{"formula": "Ba2AgO4", "sg": "I4/mmm", "case": "(001) surface, 6.4 Å film", "xc": "DFT-r2SCAN", "E_surf [J m-2]": 0.51}
{"formula": "Sc5CuS8", "sg": "F-43m, #216", "case": "neutral Sc vacancy (V_Sc) (6-fold site), 28-site supercell", "xc": "PBEsol+DMFT", "maximum dynamically screened moment of a d shell in the paramagnetic state [μB]": 0.008, "maximum instantaneous local moment of a d shell [μB]": 0.252}
{"formula": "MgCdZn2S4", "sg": "I-42m", "case": "Hg substituting for Zn, 1 in 8", "xc": "DFT-HSE06", "calculated width of the largest electronic gap close to EF [eV]": 2.924, "calculated E_LUMO − E_HOMO [eV]": 2.924}
{"formula": "Zr7C2N5", "sg": "C2/m, #12", "case": "neutral H at an interstitial site (H_i), supercell size: 42 atoms, reference: pure elements", "xc": "DFT (LDA)", "remark": "doubtful: it includes the strain energy of another functional's geometry", "defect formation energy [eV]": 0.60}
{"formula": "AcYTl2Se4", "sg": "P2/m, #10", "case": "substitutional Cd on the Tl site (Cd_Tl) (site 1 of 2), sublattice concentration 1/8", "xc": "DFT-HSE06", "remark": "doubtful: a hybrid seldom loses a moment, so this one has probably kept a false state from its start", "calculated width of the largest electronic gap close to EF [eV]": 1.187, "calculated E_LUMO − E_HOMO [eV]": 0.000, "total magnetic moment per cell [μB]": 0.000, "largest local spin magnetic moment μ_spin [μB]": 0.000}
{"formula": "Ti3MoC3N", "sg": "R3m", "xc": "PET-OMat-S (machine-learned potential)", "frequency of the lowest Γ-point optical mode (negative values denote imaginary frequencies) [cm-1]": 121.2}
{"formula": "ReFeP", "case": "(010) slab, t ≈ 8 Å, outermost Fe atoms replaced with Cr", "xc": "DFT-r2SCAN", "calculated electronic band gap [eV]": 0.00}
{"formula": "Ca3Sc3ZnS8", "sg": "R-3m, #166", "xc": "HSE12", "average DOS within approximately ±0.4 eV of the Fermi level [states/eV per atom]": 0.189}
{"formula": "LiAuS2(010)", "sg": "C2/m, #12", "case": "12.4 Å thick", "xc": "HSEsol", "calculated smallest valence-to-conduction band gap at the same k-point [eV]": 1.105}
{"formula": "ScBiSe3", "sg": "R3m, #160", "case": "substitutional Ti on the Sc site (Ti_Sc), dopant: Ti, 14.3%", "xc": "PBEsol+DMFT", "maximum dynamically screened moment of a d shell in the paramagnetic state [μB]": 0.981, "maximum instantaneous local moment of a d shell [μB]": 1.536}
{"formula": "V3C(100)", "sg": "Pmmn, #59", "case": "10.4 Å thick", "xc": "DFT-PBEsol", "calculated electronic band gap [eV]": 0.00}
{"formula": "Mg2AgInS4(010)", "sg": "Cm, #8", "case": "8.1 Å thick", "xc": "DFT-r2SCAN", "electron affinity [eV]": 3.98}
{"formula": "Ta3Nb2N5", "sg": "P-6m2", "xc": "DFT (LDA)", "remark": "doubtful: it includes the strain energy of another functional's geometry", "E_f [eV per atom]": -1.80}
{"formula": "MgZn2HgSTe3", "sg": "Pm, #6", "xc": "DFT-r2SCAN", "orientationally averaged effective hole mass (harmonic average) [mₑ]": 0.261}
{"formula": "Zr2BN(001)", "sg": "Cmcm, #63", "case": "12.7 Å thick", "xc": "DFT-HSE06", "remark": "doubtful: it includes the strain energy of another functional's geometry", "E_surf [J m-2]": 2.67}
{"formula": "Ta4AuC2As(11-20)", "sg": "P-6m2, #187", "case": "8.1 Å thick", "xc": "DFT-HSE06", "calculated electronic band gap [eV]": 0.00}
{"formula": "Sc6RuCo", "sg": "I4/mmm, #139", "xc": "DFT-PBEsol", "lattice parameter along the a axis [Å]": 4.448, "c-axis lattice parameter [Å]": 16.00}
{"formula": "BiSbGe2O7", "sg": "C2, #5", "xc": "GW (G0W0 from r2SCAN)", "calculated electronic band gap [eV]": 3.21}
{"formula": "InGa3P2Sb2", "sg": "P-4m2", "case": "neutral P-on-Sb antisite, 32-atom cell, from the pure elements", "xc": "DFT-HSE06", "remark": "doubtful: it includes the strain energy of another functional's geometry", "defect formation energy [eV]": -0.39}
{"formula": "Ba2AuO2Br", "sg": "R-3m", "case": "neutral Br vacancy, 24-atom cell, from the pure elements", "xc": "DFT-HSE06", "defect formation energy [eV]": 4.32}
{"formula": "wurtz-stannite MgCu2SiSe4", "case": "substitutional C on the Si site (C_Si), sublattice concentration 1/4", "xc": "MACE-MPA-0 (machine-learned potential)", "substitution energy E_sub [eV]": 3.91}
{"formula": "Cd3ZnTe4", "sg": "Pm, #6", "case": "substitutional In on the Cd site (In_Cd) (site 1 of 3), sublattice concentration 1/12", "xc": "r2SCAN+D4", "remark": "doubtful", "substitution energy E_sub [eV]": 1.06}
{"formula": "MgCdZn8Te10", "sg": "P1, #1", "case": "neutral Te vacancy (V_Te) (site 6 of 10), 40-site supercell", "xc": "DD-r2SCANH", "calculated width of the largest electronic gap close to EF [eV]": 2.218, "calculated E_LUMO − E_HOMO [eV]": 2.218}
{"formula": "In2AuCoSb2", "case": "(11-20) slab, ≈9-Å-thick layer, indices in the ordered crystal's lattice basis", "xc": "DFT-HSE06", "average DOS within approximately ±0.2 eV of the Fermi level [states/eV per atom]": 0.391}
{"formula": "CdZn2STe2", "sg": "C222", "xc": "PBE0-1/3", "calculated width of the largest electronic gap close to EF [eV]": 1.794, "calculated E_LUMO − E_HOMO [eV]": 1.794}
{"formula": "BaB6", "sg": "Pm-3m, #221", "xc": "DFT-r2SCAN", "calculated E_LUMO − E_HOMO [eV]": 0.000}
{"formula": "Y4GeBiSe2", "sg": "P2/m, #10", "case": "neutral interstitial Se (Se_i), supercell size: 32 atoms, reference: pure elements", "xc": "DFT-r2SCAN", "defect formation energy [eV]": 0.66}
{"formula": "CoPtAl2", "sg": "P4/mmm, #123", "xc": "r2SCAN+rVV10", "V/N [Å3/atom]": 12.8}
{"formula": "La2Cu3Ga6(10-10)", "sg": "P-62m, #189", "case": "13.1 Å thick", "xc": "HISS", "remark": "doubtful: it includes the strain energy of another functional's geometry", "E_surf [J m-2]": 1.17}
{"formula": "TiVSi4", "sg": "C2/m, #12", "case": "neutral vanadium vacancy (Vac_V), supercell size: 36 atoms, reference: pure elements", "xc": "DFT-HSE06", "remark": "doubtful: it includes the strain energy of another functional's geometry", "defect formation energy [eV]": 1.73}
{"formula": "Sc2GeTe(11-20)", "sg": "R3m, #160", "case": "7.9 Å thick", "xc": "MS-B86bl", "E_vac − EF [eV]": 3.79}
{"formula": "CoMg2In2", "sg": "P4/mmm, #123", "xc": "DFT-r2SCAN", "average DOS within approximately ±0.4 eV of the Fermi level [states/eV per atom]": 0.449}